DFT results

SCAN predicts that Al3 In1 N4 (Pm-3m) has a mean atomic volume of 10 A^3/atom.